La4Ru2Sn (Cc); r²SCAN; plasma frequency: 0.84 eV; rms Fermi velocity: 1.67 ×10⁵ m/s; resistivity times mean free path: 126 ×10⁻¹⁶ Ω m²; lowest plasma frequency: 0.75 eV; highest plasma frequency: 0.99 eV; resistivity times mean free path along best axis: 97.2 ×10⁻¹⁶ Ω m²
trigonal BaMg<sub>2</sub>CoH<sub>8</sub> (No. 164); r²SCAN; plasma frequency: 2.75 eV; rms Fermi velocity: 4.59 ×10⁵ m/s; resistivity times mean free path: 30.1 ×10⁻¹⁶ Ω m²; lowest plasma frequency: 2.73 eV; highest plasma frequency: 2.77 eV; resistivity times mean free path along best axis: 30.1 ×10⁻¹⁶ Ω m²
Sc3Ru (Immm); r²SCAN; plasma frequency: 3.52 eV; rms Fermi velocity: 3.39 ×10⁵ m/s; resistivity times mean free path: 13.9 ×10⁻¹⁶ Ω m²; lowest plasma frequency: 2.83 eV; highest plasma frequency: 3.95 eV; resistivity times mean free path along best axis: 10.5 ×10⁻¹⁶ Ω m²
L12 Cu<sub>3</sub>Al (No. 221); r²SCAN; plasma frequency: 9.27 eV; rms Fermi velocity: 11.9 ×10⁵ m/s; resistivity times mean free path: 6.91 ×10⁻¹⁶ Ω m²
orthorhombic Sr<sub>2</sub>Fe<sub>4</sub>CP<sub>3</sub> (No. 38); r²SCAN; plasma frequency: 1.57 eV; rms Fermi velocity: 2.25 ×10⁵ m/s; resistivity times mean free path: 47.3 ×10⁻¹⁶ Ω m²; lowest plasma frequency: 0.98 eV; highest plasma frequency: 2.12 eV; resistivity times mean free path along best axis: 27.0 ×10⁻¹⁶ Ω m²
Nb<sub>2</sub>CP MAX phase; r²SCAN; plasma frequency: 5.18 eV; rms Fermi velocity: 6.42 ×10⁵ m/s; resistivity times mean free path: 12.4 ×10⁻¹⁶ Ω m²; lowest plasma frequency: 4.96 eV; highest plasma frequency: 5.61 eV; resistivity times mean free path along best axis: 11.4 ×10⁻¹⁶ Ω m²
orthorhombic La<sub>4</sub>AsSe<sub>3</sub> (No. 65); r2SCAN+rVV10; plasma frequency: 4.39 eV; rms Fermi velocity: 6.63 ×10⁵ m/s; resistivity times mean free path: 17.6 ×10⁻¹⁶ Ω m²; lowest plasma frequency: 4.26 eV; highest plasma frequency: 4.54 eV; resistivity times mean free path along best axis: 17.0 ×10⁻¹⁶ Ω m²
TiSbS4 (P2/m); r2SCAN+rVV10; plasma frequency: 2.78 eV; rms Fermi velocity: 3.92 ×10⁵ m/s; resistivity times mean free path: 29.6 ×10⁻¹⁶ Ω m²; lowest plasma frequency: 0.65 eV; highest plasma frequency: 4.06 eV; resistivity times mean free path along best axis: 16.0 ×10⁻¹⁶ Ω m²
tetragonal Hf<sub>2</sub>CrNi<sub>9</sub> (No. 123); r²SCAN; plasma frequency: 2.57 eV; rms Fermi velocity: 2.06 ×10⁵ m/s; resistivity times mean free path: 25.4 ×10⁻¹⁶ Ω m²; lowest plasma frequency: 2.14 eV; highest plasma frequency: 2.77 eV; resistivity times mean free path along best axis: 20.2 ×10⁻¹⁶ Ω m²
tetragonal YSnOSe<sub>2</sub> (No. 129); r2SCAN+rVV10; plasma frequency: 4.17 eV; rms Fermi velocity: 11.1 ×10⁵ m/s; resistivity times mean free path: 31.6 ×10⁻¹⁶ Ω m²; lowest plasma frequency: 0.22 eV; highest plasma frequency: 5.10 eV; resistivity times mean free path along best axis: 21.1 ×10⁻¹⁶ Ω m²
monoclinic Sr<sub>4</sub>AuIn (No. 15); r²SCAN; plasma frequency: 2.16 eV; rms Fermi velocity: 2.95 ×10⁵ m/s; resistivity times mean free path: 33.7 ×10⁻¹⁶ Ω m²; lowest plasma frequency: 1.96 eV; highest plasma frequency: 2.29 eV; resistivity times mean free path along best axis: 30.6 ×10⁻¹⁶ Ω m²
rhombohedral FeTi<sub>3</sub>Te<sub>6</sub> (No. 148); r²SCAN; plasma frequency: 1.03 eV; rms Fermi velocity: 1.73 ×10⁵ m/s; resistivity times mean free path: 91.7 ×10⁻¹⁶ Ω m²; lowest plasma frequency: 0.97 eV; highest plasma frequency: 1.06 eV; resistivity times mean free path along best axis: 84.3 ×10⁻¹⁶ Ω m²